r2SCAN on r2SCAN+rVV10 geometries gives one He atom in amorphous sp²-bonded BN (at one cell's lowest site, centred 2.9 Å from the nearest atom of the undisturbed glass, closest contact He to B 2.90 Å) (remark: not checked against measurements; the glass is a bond-switching model) a solution energy (relative to the free gas, negative if bound) of 0.01 eV.
RPBE on r2SCAN geometries gives Zn$_{Sc}$ in Al3 Sc1 in Pm$\bar{3}$m (rich limits set by the pure elements or spontaneous vacancies, ignoring other compounds) (remark: not checked against measurements) a heat of solution of bulk zinc at the Al-rich limit of 0.75 eV and a heat of solution of bulk zinc at the Sc-rich limit of 2.50 eV.
PBE0-D3(BJ) on r2SCAN+rVV10 geometries predicts that one H2 molecule in non-crystalline SiCN hydrogenated to 39 at.% H (cell formula Si$_{36}$N$_{22}$C$_{28}$H$_{54}$) (at one cell's lowest site, centred 2.32 Å from the nearest atom of the undisturbed glass, closest contact H to H 2.29 Å) (remark: not checked against measurements; the glass is a bond-switching model) has a solution energy (relative to the free gas, negative if bound) of -0.13 eV.
rev-vdW-DF2 on r2SCAN+rVV10 geometries predicts that one HF molecule in porous organosilicate glass (SiCOH) with two methyl groups to three Si (modelled as Si27C18O45H54) (at one cell's lowest site, centred 2.67 Å from the nearest atom of the undisturbed glass, closest contact H to O 1.63 Å) (remark: not checked against measurements; the glass is a bond-switching model) has a solution energy (relative to the free gas, negative if bound) of -0.54 eV.
r2SCAN+rVV10 on rescaled r2SCAN geometries gives chlorine trapped by the molybdenum vacancy in Al1 Mo3 in Pm$\bar{3}$n (Cl next to 3 Al and 6 Mo, including the vacancy's formation, Cl taken from HCl with release of H2, removed Mo referred to the pure element) (remark: not checked against measurements) a dissolution energy neglecting zero-point vibrations of 4.70 eV and a solution energy E$_{sol}$ with r²SCAN ZPE of 4.69 eV.
optB86b-vdW on r2SCAN geometries gives interstitial Al in Ta5N6 in P63/mcm (remark: not checked against measurements) an impurity formation energy of Al with μ_Al = E$_{bulk}$(Al) of 0.56 eV.
PBE0-D3(BJ) on r2SCAN+rVV10 geometries predicts that one H2 molecule in vitreous ZrO$_2$ (at one cell's lowest site, centred 2.21 Å from the nearest atom of the undisturbed glass, closest contact H to O 2.28 Å) (remark: not checked against measurements; a learned potential made the glass; bonds of the glass change; for the intact gas, which may also react with the glass) has a solution energy (relative to the free gas, negative if bound) of 0.21 eV.
optB86b-vdW on r2SCAN geometries gives Ti on Mo's site in MoSi2 in I4/mmm (remark: not checked against measurements; may not be converged with the cell's size) a solution energy of Ti relative to bulk Ti and bulk Mo of 0.23 eV.
r2SCAN on r2SCAN+rVV10 geometries gives one Xe atom in amorphous SiO2 (at one cell's lowest site, centred 3.23 Å from the nearest atom of the undisturbed glass, closest contact Xe to O 3.31 Å) (remark: not checked against measurements; a learned potential made the glass) a solution energy (relative to the free gas, negative if bound) of 0.06 eV.
RPBE on r2SCAN geometries predicts that Au$_{Ti}$ in N1 Ti1 in Fm$\bar{3}$m (rich limits set by the pure elements or spontaneous vacancies, ignoring other compounds) (remark: not checked against measurements) has a heat of solution of bulk gold at the Ti-rich limit of 6.94 eV and a heat of solution of bulk gold at the N-rich limit of 5.18 eV.
HSE06 on r2SCAN geometries gives an extra Zn atom in hydrogenated amorphous silicon carbonitride (SiCN:H) with 39% H (charge +1, Fermi level at mid-gap, mean over cells' lowest sites) (remark: not checked against measurements; the glass is a bond-switching model) a solution energy (atomic Zn reference) of 0.98 eV.
rev-vdW-DF2 on r2SCAN+rVV10 geometries predicts that one CO molecule in amorphous SiBCN with 8% H (modelled as Si28B24N54C8H10) (at one cell's lowest site, centred 2.75 Å from the nearest atom of the undisturbed glass, closest contact C to Si 2.05 Å) (remark: not checked against measurements; the glass is a bond-switching model; bonds of the glass change; for the intact gas, which may also react with the glass; counted from a lower form of the glass) has a solution energy (relative to the free gas, negative if bound) of -0.62 eV.
r2SCAN gives Mn$_{i}$ in C1 Ta1 in Fm$\bar{3}$m (remark: not checked against measurements) an impurity formation energy of Mn with μ_Mn = E$_{bulk}$(Mn) of 6.13 eV.
r2SCAN+rVV10 on r2SCAN geometries predicts that an extra Mo atom in amorphous HfAl2O5 (charge +1, Fermi level at mid-gap, mean over cells' lowest sites) (remark: not checked against measurements; a learned potential made the glass; charge or spin leaves the guest in some cells; the glass settled further in some cells) has a solution energy with bulk molybdenum as the reference state of 3.21 eV and a solution energy (atomic Mo reference) of -2.78 eV.
PBEsol on rescaled r2SCAN geometries gives Cl$_{i}$ in Si2 Ti1 in Fddd (most stable site, Cl takes a site of Si and pushes that atom out, Cl next to 5 Ti and 10 Si, host Si displaced off the lattice sites, Cl taken from Cl2 gas) (remark: not checked against measurements) a dissolution energy neglecting zero-point vibrations of 3.53 eV and a solution energy E$_{sol}$ with r²SCAN ZPE of 3.55 eV.
DD-PBE0 on r2SCAN geometries gives one additional Ga atom in an amorphous borosilicate network with four B atoms per 15 Si atoms (charge +1, Fermi level at mid-gap, mean over cells' lowest sites) (remark: not checked against measurements; the glass is a bond-switching model) a solution energy (atomic Ga reference) of -2.27 eV.
optB86b-vdW on r2SCAN geometries predicts that Al$_{Mo}$ in Mo2 N1 in I4$_1$/amd (remark: not checked against measurements; the host's order may not be its lowest; the perfect host can distort, which makes this less sure; may not be converged with the cell's size) has a solution energy of Al relative to bulk Al and bulk Mo of -0.50 eV.
r2SCAN+rVV10 predicts that one He atom in 7 at.% F-doped silica glass (SiOF) modeled as Si$_{36}$F$_8$O$_{68}$ (at one cell's lowest site, centred 2.91 Å from the nearest atom of the undisturbed glass, closest contact He to O 2.92 Å) (remark: not checked against measurements; the glass is a bond-switching model) has a solution energy (relative to the free gas, negative if bound) of -0.04 eV and a ZPE term in the dissolution energy of 0.02 eV.
HSE06 on r2SCAN geometries gives a single interstitial Zn atom in a-MgAl$_2$O$_4$ (charge +1, Fermi level at mid-gap, mean over cells' lowest sites) (remark: not checked against measurements; a learned potential made the glass) a solution energy (atomic Zn reference) of 0.23 eV.
r2SCAN predicts that Cu$_{Si}$ in Si2 Ta1 in P6$_2$22 (rich limits set by the pure elements or spontaneous vacancies, ignoring other compounds) (remark: not checked against measurements) has a heat of solution of bulk copper at the Ta-rich limit of 0.07 eV and a heat of solution of bulk copper at the Si-rich limit of 0.76 eV.
PBEsol on r2SCAN geometries predicts that Cu on O's site in IrO2 in P42/mnm (remark: not checked against measurements; a structure wasn't relaxed in its final electronic state) has a Cu impurity formation energy, referenced to bulk Cu and O$_2$ of 4.96 eV.
HSE06 on r2SCAN geometries gives an extra Ru atom in fluorosilicate glass (SiOF) with 7% F (charge +1, Fermi level at mid-gap, mean over cells' lowest sites) (remark: not checked against measurements; the glass is a bond-switching model) a solution energy (atomic Ru reference) of -1.49 eV.
PBEsol on r2SCAN geometries predicts that an extra Li atom in amorphous GeO2 (charge +1, Fermi level at mid-gap, mean over cells' lowest sites) (remark: not checked against measurements; a learned potential made the glass) has a solution energy with bulk lithium as the reference state of -3.36 eV and a solution energy (atomic Li reference) of -5.04 eV.
DD-PBE0 on r2SCAN geometries gives an extra aluminum atom in amorphous SiOₓ where x = 1.5 (charge +1, Fermi level at mid-gap, mean over cells' lowest sites) (remark: not checked against measurements; the glass is a bond-switching model) a solution energy (atomic Al reference) of -1.73 eV.
rev-vdW-DF2 on r2SCAN+rVV10 geometries gives one Kr atom in organosilicate glass (SiCOH) with one methyl group to three Si (modelled as Si30C10O55H30) (at one cell's lowest site, centred 2.74 Å from the nearest atom of the undisturbed glass, closest contact Kr to H 3.02 Å) (remark: not checked against measurements; the glass is a bond-switching model) a solution energy (relative to the free gas, negative if bound) of -0.24 eV.
rev-vdW-DF2 on r2SCAN+rVV10 geometries gives one CO2 molecule in vitreous Si$_4$O$_5$N$_2$ (at one cell's lowest site, centred 2.55 Å from the nearest atom of the undisturbed glass, closest contact C to O 2.62 Å) (remark: not checked against measurements; a learned potential made the glass; for the intact gas, which may also react with the glass) a solution energy (relative to the free gas, negative if bound) of -0.23 eV.
RPBE on rescaled r2SCAN geometries gives oxygen trapped by the silicon vacancy in Pd2 Si1 in P$\bar{6}$2m (the lowest of the inequivalent Si sites, O next to 1 Si, host Si displaced off the lattice sites, including the vacancy's formation, O taken from H2O with release of H2, removed Si referred to the pure element) (remark: not checked against measurements) a dissolution energy neglecting zero-point vibrations of 3.77 eV and a solution energy E$_{sol}$ with r²SCAN ZPE of 3.54 eV.
PBEsol on rescaled r2SCAN geometries gives oxygen trapped by the silicon vacancy in Ir1 Si1 in Pnma (O next to 2 Si and 1 Ir, including the vacancy's formation, O taken from H2O with release of H2, removed Si referred to the pure element) (remark: not checked against measurements) a dissolution energy neglecting zero-point vibrations of 5.17 eV and a solution energy E$_{sol}$ with r²SCAN ZPE of 4.94 eV.
PBE0-D3(BJ) on r2SCAN+rVV10 geometries predicts that one He atom in Si$_{32}$C$_{16}$O$_{48}$H$_{32}$ supercell representing OSG (SiCOH) with one CH$_2$ bridge per three oxygen bridges (at one cell's lowest site, centred 3.18 Å from the nearest atom of the undisturbed glass, closest contact He to O 3.17 Å) (remark: not checked against measurements; the glass is a bond-switching model) has a solution energy (relative to the free gas, negative if bound) of -0.04 eV.
RPBE on rescaled r2SCAN geometries gives I$_{i}$ in Al2 Cu1 in I4/mcm (most stable site, I taken from I2 gas) (remark: not checked against measurements; the small cell strains the interstitial, raising its energy) a dissolution energy neglecting zero-point vibrations of 3.99 eV and a solution energy E$_{sol}$ with r²SCAN ZPE of 4.00 eV.
r2SCAN predicts that Au$_{i}$ in N1 Ta2 in P$\bar{3}$1m (remark: not checked against measurements) has an impurity formation energy of Au with μ_Au = E$_{bulk}$(Au) of 7.32 eV.
PBE0-D3(BJ) on r2SCAN+rVV10 geometries predicts that one Ar atom in phosphosilicate glass (P/Si molar ratio 0.125, simulated as Si$_{32}$P$_4$O$_{74}$) (at one cell's lowest site, centred 3.26 Å from the nearest atom of the undisturbed glass, closest contact Ar to O 3.27 Å) (remark: not checked against measurements; the glass is a bond-switching model) has a solution energy (relative to the free gas, negative if bound) of -0.25 eV.